Computed values

Formula, Symmetry, System, Theory, Remark, Result
Au6Cu5In(001), No. 10, 6.6 Å thin film, HSE06 hybrid DFT, doubtful, electronic DOS in a window of about ±0.2 eV centered on the Fermi energy 0.342 states/eV per atom
Fe6SiGe2, No. 157, "neutral Fe monovacancy (13-fold site), 27-atom supercell", r2SCAN+rVV10, -, electronic DOS in a window of about ±0.4 eV centered on the Fermi energy 0.499 states/eV per atom; spin polarization ratio near the Fermi energy -57.53 %; total spin moment per cell 37.13 μB; largest atomic spin magnetic moment 2.746 μB
SrMo6Se8, No. 148, "W substituting for Mo, 1/12 substitution", r2SCAN meta-GGA, -, a-axis lattice constant 9.653 angstrom; unit-cell edge length c 12.14 angstrom; average bond length at the dopant site (9 nearest neighbors) 2.642 angstrom; ΔV/V (per-atom volumes) 0.090 %
In6GaPAs6, No. 8, "S substituting for As (site 2 of 6), 1/18 substitution", PET-OMat-S (machine-learned potential), -, substitutional energy -0.46 eV
BaTiO3, C2221, "P substituting for O (site 3 of 5), 1 in 18", r2SCAN meta-GGA, -, substitutional energy 7.00 eV
Hf2Ta3VC6, No. 12, -, HSE12s, -, calculated E_gap 0.00 eV
ordered Mg0.5Cd0.5S0.5Se0.5, No. 26, -, MACE-MPA-0 (machine-learned potential), -, bulk modulus 46 GPa
In4Bi(010), No. 12, 7.0 Å thin film, r2SCAN meta-GGA, doubtful, electron work function 4.08 eV
tetragonal SrTiO3, I4/mcm, "Ba substituting for Ti, 1 in 8", HSE06 hybrid DFT, -, substitutional energy 11.67 eV
Sn2GeS2Se4, No. 12, "atomically thin sheet, 2L", rVV10, -, electron affinity (EA) 5.79 eV
TiPt12Sn3, No. 123, "neutral Sn-on-Pt antisite defect (site 2 of 5), vs. pure elements, 32 atoms/cell", r2SCAN meta-GGA, -, defect formation energy 2.76 eV
Eu(0001), No. 194, 12.2 Å thin film, HSE06 hybrid DFT, doubtful: it includes the strain energy of another functional's geometry, E_surf 0.46 J m⁻²
Ra2IrNiO6, No. 225, "Au substituting for Ni, 1/4 substitution", r2SCAN meta-GGA, -, a-axis lattice constant 8.237 angstrom; ΔV/V (per-atom volumes) 2.840 %
ordered Ta0.75Nb0.25Ni4Al, No. 215, -, HSE06 hybrid DFT, -, E_f -0.23 eV per atom
HMnOCl, No. 36, -, r2SCAN+rVV10, -, largest atomic spin magnetic moment 4.380 μB
Pb3Zn2S5, No. 12, -, rev-vdW-DF2, doubtful: it includes the strain energy of another functional's geometry, E_f -0.61 eV per atom